First-principles data

Within G₀W₀@r2SCAN, ZrMo2N in P4/nmm (start: r²SCAN) is found to have an excited-electron lifetime at 2 eV from one-shot GW of 15.3 fs, a G0W0 electron inelastic mean free path at 2 eV of 5.3 nm, a G0W0 quasiparticle lifetime of holes 2 eV below the Fermi level of 6.1 fs, a hole IMFP at 2 eV (G0W0) of 1.96 nm and a G0W0 electron inelastic mean free path at 5 eV of 1.0 nm. Within G₀W₀@r2SCAN, Hf3C2N in Immm, no. 71 (start: r²SCAN) is found to have an excited-electron lifetime at 2 eV from one-shot GW of 10.8 fs, a G0W0 electron inelastic mean free path at 2 eV of 10.0 nm, a G0W0 quasiparticle lifetime of holes 2 eV below the Fermi level of 19.5 fs, a hole IMFP at 2 eV (G0W0) of 11.1 nm and a G0W0 electron inelastic mean free path at 5 eV of 1.6 nm. Within G₀W₀@r2SCAN, Na6GaGe2 in R-3m, no. 166 is found to have an excited-electron lifetime at 2 eV from one-shot GW of 3.5 fs, a G0W0 electron inelastic mean free path at 2 eV of 1.7 nm, a G0W0 electron inelastic mean free path at 5 eV of 0.8 nm, a G0W0 quasiparticle lifetime of holes 2 eV below the Fermi level of 2.8 fs and a hole IMFP at 2 eV (G0W0) of 1.0 nm. Within G₀W₀@r2SCAN, ZrRhGe in Pnma, no. 62 is found to have an excited-electron lifetime at 2 eV from one-shot GW of 6.2 fs, a G0W0 electron inelastic mean free path at 2 eV of 1.5 nm, a G0W0 electron inelastic mean free path at 5 eV of 0.5 nm, a G0W0 quasiparticle lifetime of holes 2 eV below the Fermi level of 5.5 fs and a hole IMFP at 2 eV (G0W0) of 1.0 nm.